formula & system & theory & remark & thermochemical reaction threshold ΔE(0 K) [eV] \\
\hline
gas-phase dissociative electron attachment e⁻ + GaMe2(CF3) → GaMe(CF3)⁻ + CH3 & - & B2GP-PLYP-D3(BJ)//ωB97X-D3(BJ) & not checked against measurements & 1.39 \\
the gas-phase ion-pair formation e⁻ + TeMe(SH) → TeMe⁺ + SH⁻ + e⁻ & - & ωB97M-V//ωB97X-D3(BJ) & not checked against measurements & 8.27 \\
gas-phase electron-impact dissociative ionization e + S(O)H → SH⁺ + O + 2e & - & PBE0-D3(BJ)//ωB97X-D3(BJ) & not checked against measurements & 14.60 \\
gas-phase DEA channel SbCl2(NCO) + e⁻ → SbCl2 + NCO⁻ & - & ωB97M-V//ωB97X-D3(BJ) & not checked against measurements & -0.17 \\
reaction CuF(NH2)(g) + e⁻ → CuF(g) + NH2⁺(g) + 2e⁻ & - & CCSD(T)//ωB97X-D3(BJ) & not checked against measurements & 13.69 \\
the gas-phase dissociative ionization e⁻ + Y(EtCp)3 → Y(EtCp)2 + EtCp⁺ + 2 e⁻ & - & ωB97M-V//ωB97X-D3(BJ) & not checked against measurements; a ground state's spin is unsure & 12.07 \\
gas-phase dissociative ionization e⁻ + VCl3(OEt) → VCl2(OEt)⁺ + Cl + 2 e⁻ & - & PBE0-D3(BJ)//ωB97X-D3(BJ) & not checked against measurements & 11.50 \\
the gas-phase ion-pair formation e⁻ + AlMe3(thf) → AlMe3⁻ + THF⁺ + e⁻ & thf: tetrahydrofuran & PBE0-D3(BJ)//ωB97X-D3(BJ) & not checked against measurements & 9.98 \\
dissociative electron attachment to gas-phase TiClBr2 yielding Br⁻ and TiClBr & - & r2SCAN-D4//ωB97X-D3(BJ) & not checked against measurements & 0.71 \\
gas-phase dissociative electron attachment e⁻ + GeH2(NMe3) → GeH(NMe3) + H⁻ & - & B2GP-PLYP-D3(BJ)//ωB97X-D3(BJ) & not checked against measurements & 2.44 \\
gas-phase dissociative electron attachment e⁻ + InEtCl → InEt + Cl⁻ & - & B2GP-PLYP-D3(BJ)//ωB97X-D3(BJ) & not checked against measurements & -0.67 \\
gas-phase electron-impact dissociative ionization e + GeCl2(C2H4) → GeCl2⁺ + C2H4 + 2e & - & B2GP-PLYP-D3(BJ)//ωB97X-D3(BJ) & not checked against measurements & 10.37 \\
dissociative electron attachment to gas-phase AlF2(NH2) producing AlF2⁻ and NH2 & - & CCSD(T)//ωB97X-D3(BJ) & not checked against measurements & 2.63 \\
the gas-phase ion-pair formation e⁻ + As2H4 → AsH2⁺ + AsH2⁻ + e⁻ & parent molecule: diarsane & CCSD(T)//ωB97X-D3(BJ) & not checked against measurements & 10.10 \\
the gas-phase ion-pair formation e⁻ + nPrOH → CH2CH2OH⁺ (rearranged) + CH3⁻ + e⁻ & parent molecule: 1-propanol & B2GP-PLYP-D3(BJ)//ωB97X-D3(BJ) & not checked against measurements & 10.11 \\
gas-phase dissociative electron attachment e⁻ + InCl2(NEt2) → InCl(NEt2)⁻ + Cl & - & ωB97M-V//ωB97X-D3(BJ) & not checked against measurements & 1.25 \\